## ordered Hf$_{0.5}$Zr$_{0.25}$Ti$_{0.25}$Si (Pm), under uniaxial strain of -4.5% in the [100] direction, other dimensions fixed
DFT-r2SCAN results
remark: doubtful
energy relative to the unstrained cell: 37.61 meV/atom

## Ag-Ga compound Ag$_{7}$Ga$_{2}$ (P$\bar{3}$m1), under uniaxial strain of +2% in the [0001] direction
r²SCAN-L results
remark: doubtful
energy relative to the unstrained cell: 2.387 meV/atom

## Au (Fm$\bar{3}$m), under uniaxial strain of +2.4% in the [110] direction, other dimensions fixed
DFT-PBEsol results
remark: doubtful: the k-mesh, or the interpolation on it, may be too coarse
energy relative to the unstrained cell: 4.113 meV/atom
uniaxial stress, positive in tension: 3.656 GPa

## Co-Ga compound Co$_{3}$Ga (Pm$\bar{3}$m), biaxial ε$_{∥}$ = +2%, (001) plane
SevenNet-l3i5 (machine-learned potential) results
energy relative to the unstrained cell: 2.112 meV/atom
mean in-plane stress, positive in tension: 1.347 GPa

## Sn$_{8}$GePb$_{7}$ (P$\bar{4}$), biaxial ε$_{∥}$ = -2.4%, (110) plane
DFT-r2SCAN results
remark: doubtful
energy relative to the unstrained cell: 8.992 meV/atom

## TaAs (I41md), +1% uniaxial strain along [100]
r²SCAN+D3(BJ)-ATM results
energy relative to the unstrained cell: 0.968 meV/atom
uniaxial stress, positive in tension: 1.707 GPa

## ordered SnS$_{1.5}$Se$_{0.5}$ (C2/m), +2% biaxial strain parallel to (001), zero out-of-plane strain
rev-vdW-DF2 results
energy relative to the unstrained cell: 5.358 meV/atom
mean in-plane stress, positive in tension: 1.771 GPa

## In$_{6}$AlSb$_{7}$ (indium aluminum antimonide) (R3m), under uniaxial strain of -1.5% in the [1$\bar{1}$00] direction
BEEF-vdW results
energy relative to the unstrained cell: 1.235 meV/atom
uniaxial stress, positive in tension: -0.741 GPa